According to DD-PBE0 on HSE06 geometries, Sn replacing Zn in wurtzite ZnO (charge +1, spin 1/2, about C3v symmetry, nucleus: O with 4 Zn at 1.96 to 1.99 Å, 3.79 Å from the atom with the most spin, mean of 9 alike) (remark: probably depends on the cell's size) has an isotropic ¹⁷O hyperfine coupling a of -18.8 MHz, an axial ¹⁷O hyperfine coupling b (A∥ = a + 2b) of -0.83 MHz, a quadrupole coupling eQVzz/h of ¹⁷O of -0.37 MHz and a net spin on the atom (in its Voronoi cell) of 0.008 electrons. According to DD-PBE0 on HSE06 geometries, Fe on Hf's site in HfZrO4 (Pc) (polar orthorhombic phase, Hf and Zr in alternate (001) planes, charge -1, spin 5/2, about C1 symmetry, nucleus: O with 1 Fe at 1.97 Å, 1 Hf at 2.14 Å and 1 Zr at 2.14 Å, 1.97 Å from the atom with the most spin) has an isotropic ¹⁷O hyperfine coupling a of -11.8 MHz, an axial ¹⁷O hyperfine coupling b (A∥ = a + 2b) of -2.17 MHz, a quadrupole coupling eQVzz/h of ¹⁷O of 2.20 MHz and a net spin on the atom (in its Voronoi cell) of 0.150 electrons. According to HSE, a complex of the O self-interstitial and the O self-interstitial in monoclinic ZrO$_2$ (#14) (charge +1, spin 1/2, about C1 symmetry, nucleus: O with 1 O at 1.45 Å and 3 Zr at 2.19 to 2.30 Å, part of the defect, 4.73 Å from the atom with the most spin) has an isotropic ¹⁷O hyperfine coupling a of 0.07 MHz, an axial ¹⁷O hyperfine coupling b (A∥ = a + 2b) of -0.07 MHz, a quadrupole coupling eQVzz/h of ¹⁷O of -17.8 MHz, a field-gradient asymmetry η of 0.17 and a net spin on the atom (in its Voronoi cell) of 0.000 electrons. According to DD-PBE0 on HSE06 geometries, B on Hf's site in monoclinic HfO2 (P21/c) (charge 0, spin 1/2, about C1 symmetry, nucleus: O with 3 Hf at 2.11 to 2.23 Å and 1 O at 2.19 Å, with the most spin) has an isotropic ¹⁷O hyperfine coupling a of -35.5 MHz, an axial ¹⁷O hyperfine coupling b (A∥ = a + 2b) of -103 MHz, a quadrupole coupling eQVzz/h of ¹⁷O of -10.6 MHz and a net spin on the atom (in its Voronoi cell) of 0.653 electrons. According to DD-PBE0 on HSE06 geometries, a complex of B replacing Si and P replacing Si in quartz (SiO$_2$) (#154) (charge -1, spin 1/2, about C1 symmetry, nucleus: O with 1 Si at 1.60 Å and 1 P at 1.75 Å, 1.75 Å from the atom with the most spin) (remark: this charge is never the stable one) has an isotropic ¹⁷O hyperfine coupling a of -194 MHz, an axial ¹⁷O hyperfine coupling b (A∥ = a + 2b) of -28.4 MHz, a quadrupole coupling eQVzz/h of ¹⁷O of -6.37 MHz and a net spin on the atom (in its Voronoi cell) of 0.181 electrons. According to r2SCAN on HSE06 geometries, a vacancy of Ti in anatase TiO2 (I41/amd) (charge -3, spin 1/2, about C2v symmetry, nucleus: O with 2 Ti at 1.98 Å, with the most spin) (remark: this charge is never the stable one; in a test radical the isotropic part was over 25% off the all-electron value) has an isotropic ¹⁷O hyperfine coupling a of -95.3 MHz and an axial ¹⁷O hyperfine coupling b (A∥ = a + 2b) of -123 MHz. At the DD-PBE0 on HSE06 geometries level, In replacing Al in sapphire (Al$_2$O$_3$) (charge -1, spin 1/2, about C3 symmetry, nucleus: O with 4 Al at 1.80 to 2.03 Å, 4.23 Å from the atom with the most spin, mean of 3 alike) (remark: this charge is never the stable one) shows an isotropic ¹⁷O hyperfine coupling a of -9.39 MHz, an axial ¹⁷O hyperfine coupling b (A∥ = a + 2b) of -0.65 MHz and a net spin on the atom (in its Voronoi cell) of 0.005 electrons. At the DD-PBE0 on HSE06 geometries level, a complex of Si replacing In and the O self-interstitial in c-In$_2$O$_3$ (charge +2, spin 1/2, on the In site with 6 O at a mean 2.19 Å, about C1 symmetry, nucleus: O with 1 O at 1.32 Å and 3 In at 2.21 to 2.49 Å, 1.32 Å from the atom with the most spin) shows an isotropic ¹⁷O hyperfine coupling a of -30.9 MHz, an axial ¹⁷O hyperfine coupling b (A∥ = a + 2b) of -61.8 MHz, a quadrupole coupling eQVzz/h of ¹⁷O of -14.6 MHz and a net spin on the atom (in its Voronoi cell) of 0.339 electrons. At the PBEsol on HSE06 geometries level, a vacancy of Ge in rutile GeO2 (P42/mnm) (charge -1, spin 1/2, about Cs symmetry, nucleus: O with 1 O at 1.33 Å and 2 Ge at 1.93 to 2.03 Å, 1.33 Å from the atom with the most spin) (remark: the state is in doubt) shows an isotropic ¹⁷O hyperfine coupling a of -8.71 MHz, an axial ¹⁷O hyperfine coupling b (A∥ = a + 2b) of -32.2 MHz, a quadrupole coupling eQVzz/h of ¹⁷O of -11.7 MHz and a net spin on the atom (in its Voronoi cell) of 0.178 electrons. At the HSE level, an O-site vacancy in Si$_2$N$_2$O (#36) (charge +1, spin 1/2, about Cs symmetry, nucleus: O with 2 Si at 1.62 to 1.63 Å, 3.62 Å from the atom with the most spin, mean of 2 alike) (remark: this charge is never the stable one) shows an isotropic ¹⁷O hyperfine coupling a of -3.35 MHz, an axial ¹⁷O hyperfine coupling b (A∥ = a + 2b) of -0.36 MHz, a quadrupole coupling eQVzz/h of ¹⁷O of -5.40 MHz, a field-gradient asymmetry η of 0.10, a net spin on the atom (in its Voronoi cell) of 0.002 electrons and a net p spin on the atom (in its PAW sphere) of 0.001 electrons. According to r2SCAN on HSE06 geometries, a magnesium–oxygen divacancy in MgO (#225) (charge +1, spin 1/2, about C4v symmetry, nucleus: O with 5 Mg at 2.02 to 2.06 Å, 3.07 Å from the atom with the most spin, mean of 4 alike) (remark: in a test radical the isotropic part was over 25% off the all-electron value) has an isotropic ¹⁷O hyperfine coupling a of -4.12 MHz and an axial ¹⁷O hyperfine coupling b (A∥ = a + 2b) of -6.08 MHz. According to DD-PBE0 on HSE06 geometries, a complex of N replacing O and a Zn-site vacancy in InGaZnO$_4$ (#10) (Ga and Zn ordered in rows, charge -2, spin 1/2, on the O site with 2 Ga and 2 Zn at a mean 2.03 Å, about Cs symmetry, nucleus: O with 2 Ga at 1.82 Å and 1 Zn at 2.15 Å, 3.09 Å from the atom with the most spin) has an isotropic ¹⁷O hyperfine coupling a of -3.28 MHz, an axial ¹⁷O hyperfine coupling b (A∥ = a + 2b) of -1.48 MHz, a quadrupole coupling eQVzz/h of ¹⁷O of -5.42 MHz and a net spin on the atom (in its Voronoi cell) of 0.007 electrons.